compound, case, functional, remark, result
amorphous indium gallium zinc oxide with an atomic ratio of In:Ga:Zn = 4:1:1, "O atom (bonded to 4 In at 2.06 to 2.35 Å) (the higher in coupling of 2 such), defect-free, quenched sample 5", LAK on r2SCAN geometries, such values missed their lab check; a learned potential made the glass, nuclear quadrupole coupling constant C_Q of ¹⁷O -1.44 MHz
a-In-Zn-O (cation ratio In:Zn = 5:1), "O atom (bonded to 4 In; 3.33 Å from the defect) at an O vacancy holding one H (charge +1; as H on metal; the missing O was bonded to 2 In and 1 Zn; nearest metals Zn at 1.9 Å, In at 2.2 Å, In at 2.6 Å, Zn at 2.7 Å and In at 3.3 Å)", HSE06 on r2SCAN geometries, such values missed their lab check; a learned potential made the glass; includes a lasting rearrangement of the glass, nuclear quadrupole coupling constant C_Q of ¹⁷O -3.88 MHz
amorphous Ga-Zn oxide (Ga:Zn = 5:1), "O atom (bonded to 3 Ga at 1.85 to 1.89 Å) (the highest in coupling of 4 such), defect-free, quenched sample 8", r2SCAN with semicore states, such values missed their lab check; a learned potential made the glass, nuclear quadrupole coupling constant C_Q of ¹⁷O 5.83 MHz
amorphous indium gallium zinc oxide with an atomic ratio of In:Ga:Zn = 2:1:3, "O atom (bonded to 3 In and 1 Zn at 2.02 to 2.39 Å), defect-free, quenched sample 5", LAK on r2SCAN geometries, such values missed their lab check; a learned potential made the glass, nuclear quadrupole coupling constant C_Q of ¹⁷O 2.71 MHz
amorphous indium gallium zinc oxide with an atomic ratio of In:Ga:Zn = 2:3:1, "O atom (bonded to 3 In and 1 Ga; to 2 In and 1 Ga without the defect; 3.88 Å from the defect) at an O vacancy (charge +2; the missing O was bonded to 2 In, 1 Ga and 1 Zn; nearest metals In at 2.1 Å, Ga at 2.2 Å, In at 2.3 Å, Zn at 2.6 Å and In at 3.2 Å)", r²SCAN, "such values missed their lab check; a learned potential made the glass; the sign means little, as η is near 1", nuclear quadrupole coupling constant C_Q of ¹⁷O -4.05 MHz; asymmetry parameter η of the electric field gradient tensor 0.91
amorphous In-Zn oxide (In:Zn = 2:1), "O atom (bonded to 3 In and 1 Zn; 3.60 Å from the defect) at interstitial H (charge -1; as a hydroxyl; nearest metals Zn at 2.5 Å, Zn at 2.6 Å, In at 2.7 Å, In at 2.8 Å and In at 2.9 Å)", HSE06 on r2SCAN geometries, "such values missed their lab check; a learned potential made the glass; metals trap two of the electrons, and in HSE06 such forms are almost never as stable as charge +1; includes a lasting rearrangement of the glass", nuclear quadrupole coupling constant C_Q of ¹⁷O 2.41 MHz
a-Ga-Zn-O (cation ratio Ga:Zn = 2:1), "O atom (bonded to 3 Ga; 2.82 Å from the defect) at an O vacancy with one H 3.4 Å away (charge +1; as H on metal; the missing O was bonded to 2 Ga and 1 Zn; the metals nearest to the vacant site are Ga at 1.7 Å, Ga at 2.0 Å, Zn at 2.1 Å, Ga at 3.3 Å and Zn at 3.4 Å)", r²SCAN, such values missed their lab check; a learned potential made the glass, nuclear quadrupole coupling constant C_Q of ¹⁷O 5.37 MHz; asymmetry parameter η of the electric field gradient tensor 0.83
a-In-Zn-O (cation ratio In:Zn = 1:3), "O atom (bonded to 1 In and 3 Zn; 2.67 Å from the defect) at an O vacancy holding one H (charge -1; as H on metal; the missing O was bonded to 1 In and 3 Zn; nearest metals Zn at 1.9 Å, Zn at 2.0 Å, Zn at 2.1 Å, In at 2.2 Å and Zn at 3.1 Å)", LAK on r2SCAN geometries, "such values missed their lab check; a learned potential made the glass; it may ionize in a larger cell; metals trap two of the electrons, and in HSE06 such forms are almost never as stable as charge +1", nuclear quadrupole coupling constant C_Q of ¹⁷O 2.91 MHz
amorphous indium gallium zinc oxide with an atomic ratio of In:Ga:Zn = 1:2:1, "O atom (bonded to 1 In, 2 Ga and 1 Zn; 3.79 Å from the defect) at interstitial H (charge -1; as a hydroxyl; nearest metals Ga at 2.2 Å, Zn at 2.4 Å, Zn at 2.5 Å, Ga at 2.5 Å and Zn at 2.6 Å)", HSE06 on r2SCAN geometries, "such values missed their lab check; a learned potential made the glass; metals trap two of the electrons, and in HSE06 such forms are almost never as stable as charge +1; includes a lasting rearrangement of the glass", nuclear quadrupole coupling constant C_Q of ¹⁷O 3.10 MHz
amorphous indium gallium zinc oxide with an atomic ratio of In:Ga:Zn = 1:4:1, "O atom (bonded to 2 In and 1 Ga; to 2 In, 1 Ga and 1 Zn without the defect; 2.64 Å from the defect) at an O vacancy holding one H (charge +1; as H on metal; the missing O was bonded to 1 In and 2 Ga; nearest metals Ga at 1.8 Å, Ga at 1.9 Å, In at 2.4 Å, Ga at 3.2 Å and Ga at 3.5 Å)", LAK on r2SCAN geometries, such values missed their lab check; a learned potential made the glass, nuclear quadrupole coupling constant C_Q of ¹⁷O 4.41 MHz
amorphous In-Zn oxide (In:Zn = 1:5), "O atom (bonded to 2 In and 2 Zn; 2.85 Å from the defect) at an O vacancy holding one H (charge +1; as H on metal; the missing O was bonded to 4 Zn; nearest metals Zn at 1.9 Å, Zn at 2.0 Å, Zn at 2.0 Å, Zn at 2.6 Å and In at 3.0 Å)", HSE06 on r2SCAN geometries, such values missed their lab check; a learned potential made the glass, nuclear quadrupole coupling constant C_Q of ¹⁷O 2.57 MHz
a-Ga-Zn-O (cation ratio Ga:Zn = 1:1), "O atom (bonded to 2 Ga and 1 Zn; 3.28 Å from the defect) at interstitial H (charge -1; as a hydroxyl; nearest metals Zn at 2.5 Å, Ga at 2.6 Å, Ga at 2.6 Å, Zn at 2.7 Å and Zn at 2.9 Å)", HSE06 on r2SCAN geometries, such values missed their lab check; a learned potential made the glass; metals trap two of the electrons, nuclear quadrupole coupling constant C_Q of ¹⁷O 6.97 MHz
amorphous indium gallium zinc oxide with an atomic ratio of In:Ga:Zn = 1:1:2, "O atom (bonded to 2 In and 2 Zn; 2.88 Å from the defect) at an O vacancy holding one H (charge +1; as H on metal; the missing O was bonded to 1 Ga and 3 Zn; nearest metals Zn at 1.8 Å, Zn at 1.8 Å, Zn at 2.2 Å, Ga at 2.7 Å and Zn at 3.3 Å)", LAK on r2SCAN geometries, such values missed their lab check; a learned potential made the glass, nuclear quadrupole coupling constant C_Q of ¹⁷O 1.48 MHz
amorphous indium gallium zinc oxide with an atomic ratio of In:Ga:Zn = 4:2:3, "O atom (bonded to 3 In and 1 Zn; 3.60 Å from the defect) at an O vacancy (charge +2; the missing O was bonded to 2 In, 1 Ga and 1 Zn; nearest metals In at 2.1 Å, Zn at 2.3 Å, Ga at 2.5 Å, In at 2.7 Å and In at 3.4 Å)", LAK on r2SCAN geometries, such values missed their lab check; a learned potential made the glass, nuclear quadrupole coupling constant C_Q of ¹⁷O -1.49 MHz
a-In-Ga-O (cation ratio In:Ga = 3:1), "O atom (bonded to 2 In and 1 Ga; 3.25 Å from the defect) at an O vacancy (charge 0; the missing O was bonded to 2 In and 1 Ga; nearest metals In at 1.9 Å, In at 2.1 Å, Ga at 2.1 Å, In at 3.4 Å and In at 3.5 Å)", LAK on r2SCAN geometries, such values missed their lab check; a learned potential made the glass; it may ionize in a larger cell, nuclear quadrupole coupling constant C_Q of ¹⁷O 5.21 MHz
amorphous In2O3, "O atom (bonded to 4 In; 2.74 Å from the defect) at an O vacancy holding two H (charge +2; as one H on metal and a hydroxyl; the missing O was bonded to 4 In; nearest metals In at 2.0 Å, In at 2.3 Å, In at 2.4 Å, In at 2.9 Å and In at 4.0 Å)", LAK on r2SCAN geometries, such values missed their lab check; a learned potential made the glass, nuclear quadrupole coupling constant C_Q of ¹⁷O 1.79 MHz